{"formula": "Sn₂GeSe₆", "sg": "No. 148", "case": "sheet, 2-layer stack", "xc": "PBE+D3(BJ)", "cleavage energy E_cl [J m⁻²]": 0.38}
{"formula": "rutile-type ZrO2", "sg": "P42/mnm", "case": "(001) surface, 4.9 Å film", "expt.": "ZrO2 (monoclinic, P21/c): mean surface energy 2.9 J/m² (surface enthalpy, hydrated surface, averaged over facets, calorimetry on nanoparticles)", "xc": "LAK", "remark": "doubtful: it includes the strain energy of another functional's geometry", "surface formation energy [J m⁻²]": 2.29}
{"formula": "BaFe₂Al₉", "sg": "No. 191", "case": "Mn at the Fe position, 1/4 substitution", "xc": "r2SCAN meta-GGA", "energy of substitution [eV]": 0.21}
{"formula": "Rb₂Sn₂O₃", "sg": "No. 166", "case": "Na at the Rb position (site 1 of 2), 1/8 substitution", "xc": "HSE06 hybrid DFT", "calculated width of the largest electronic gap close to E_F [eV]": 2.426, "calculated energy of the lowest unoccupied state relative to the highest occupied state [eV]": 2.426}
{"formula": "PbNCSCl", "sg": "P21/m", "xc": "HSE06 hybrid DFT", "calculated bandgap energy [eV]": 3.73}
{"formula": "ordered Na₀.₅Li₁.₅S", "sg": "No. 227", "case": "neutral native S interstitial, 24-atom simulation cell, with respect to the elemental phases", "xc": "r2SCAN meta-GGA", "ΔE_f [eV]": 2.80}
{"formula": "HfTi₂N₂O", "sg": "No. 107", "xc": "DFT-LDA", "formation enthalpy [eV per atom]": -2.39}
{"formula": "GeSi3O8", "sg": "Immm", "case": "neutral Ge-on-Si antisite (site 2 of 2), 36-atom cell, from the pure elements", "xc": "MACE-MPA-0 (machine-learned potential)", "ΔE_f [eV]": 3.10}